Simulation summary

We ran r2SCAN with HSE06 band edges on Sb replacing Zn (Sb_Zn) in cubic ordered Mg0.25Zn0.75Se [P-43m, cubic] (chemically ordered alloy) (remark: the host's gap may be too narrow) and found that its (+/2+) level relative to the valence band maximum is 0.39 eV, its (+/2+) level's depth below the conduction band minimum is 2.25 eV, its (0/+) level relative to the valence band maximum is 1.94 eV, its donor ionization energy (0/+) is 0.70 eV, its acceptor ionization energy (−/0) is 2.48 eV and its (−/0) level's depth below the conduction band minimum is 0.16 eV.
When an O atom (bonded to 2 Si at 1.60 to 1.66 Å with an angle of 157°; 3.1 Å from the defect's centre; 0.7 Å into the amorphous SiO2 from the interface) at a Si dangling bond (backed by two Si and one Ge) (charge -1; 0.3 Å into the Si0.75Ge0.25 from the interface) in a stack of nitrided SiO2 on Si0.75Ge0.25(110) strained to silicon is calculated with hybrid DFT (HSE06) (remark: one small model of the interface), the ground-state intrinsic atomic orbital (IAO) charge on the oxygen atom is -0.91 e.
We ran r2SCAN+rVV10 on the reaction Si-H* + Ga(NMe2)3 → Si-Ga(NMe2)2* + HNMe2 (ligand exchange on a hydrogen-ended surface) on H-terminated Si(100)-(2×1) with one H per dimer atom (1.18 nm² supercell) and found that its ΔZPE (adsorbed reactants → transition state) is -0.03 eV, its ΔE_ZPE of the TS, referenced to infinitely separated reactants is -0.02 eV, its vibrational zero-point contribution to the adsorption energy ΔE_ads in the pre-reaction complex is 0.01 eV and its zero-point energy correction to the reaction energy (separated reactants to separated products) is 0.09 eV.
When hexagonal boron nitride [P63/mmc, hexagonal] (layered hexagonal form, shear on (10-10) in [-12-10], remaining stress components zero) is calculated with r2SCAN+rVV10 (remark: past the first instability in r2SCAN+rVV10), the strain energy at 24.5% shear strain is 562.4 meV per atom, the strain energy at 28% shear strain is 717.7 meV per atom, the strain energy at 31.5% shear strain is 883.0 meV per atom, the strain energy at 35% shear strain is 1055.0 meV per atom, the strain energy at 38.5% shear strain is 1227.5 meV per atom and the strain energy at 42% shear strain is 1398.2 meV per atom.
When the band of the Si-O stretch of OH bonded to Si (mixed with the bend of OH bonded to Si; motion of the slab's own bonds; the lower in wavenumber of 2 such; one mode per cell) at the reacting site before the step Ga-O-H* + HfCl4 → Ga-O-HfCl3* + HCl (earlier: GaMe3 binds at O-H and loses Me as CH4, then H2O replaces the grafted group's Me with OH, releasing CH4 (twice)) on hydroxylated α-cristobalite SiO2(101) (single silanols, 4.9 OH/nm²) (cell area 1.6 nm²) is calculated with DFT-PBEsol (remark: such values missed their lab check in r2SCAN+rVV10; another conformer than in r2SCAN+rVV10), the harmonic vibrational wavenumber ν̃ is 884 1/cm.
When AlSb:Si (F-43m, [Si] = 1.1×10²¹ cm⁻³, 6.25% of the Sb sublattice) (neutral dopants in a periodic supercell, lattice constants fixed at the undoped r2SCAN+rVV10 values, without SOC) is calculated with DFT (r2SCAN) (remark: the same calculation in HSE06 missed its lab check), the hole optical effective mass is 0.446 m_e and the bare plasma frequency ωp is 1.82 eV.
We ran PBEsol (partly with r2SCAN force constants) + T-matrix and Boltzmann transport on Pb replacing Ga (Pb_Ga) in rhombohedral indium gallium zinc oxide [R3m, rhombohedral] (ordered approximant, net defect charge +1 e, 1×10²⁶ defects/m³, e-ph scattering omitted) (remark: the same calculation in r2SCAN missed its lab check on dopants that give free carriers; the defect's scattering is probably a little low; the real, disordered material conducts heat much less well) and found that its mean defect scattering rate of 0.5 THz phonons is 0.037 ns⁻¹, its mean defect scattering rate of 1 THz phonons is 0.79 ns⁻¹, its mean defect scattering rate of 1.5 THz phonons is 7.6 ns⁻¹, its mean defect scattering rate of 2 THz phonons is 59 ns⁻¹, its mean defect scattering rate of 3 THz phonons is 63 ns⁻¹ and its mean defect scattering rate of 4 THz phonons is 37 ns⁻¹.
We ran DFT (r2SCAN) on an O atom (bonded to 2 In, 1 Ga and 1 Zn; 2.79 Å from the defect) at an O vacancy with one H 2.3 Å away (charge -1; as H on metal; the missing O was bonded to 1 In, 1 Ga and 1 Zn; the metals nearest to the vacant site are Ga at 1.6 Å, In at 1.8 Å, Zn at 2.6 Å, Zn at 2.9 Å and Ga at 3.4 Å) in amorphous indium gallium zinc oxide with an atomic ratio of In:Ga:Zn = 2:1:1 (remark: such values missed their lab check; a learned potential made the glass; metals trap two of the electrons, and in HSE06 such forms are almost never as stable as charge +1) and found that its ¹⁷O quadrupole coupling C_Q (eQV_zz/h) is 2.51 MHz and its quadrupolar asymmetry parameter ηQ is 0.86.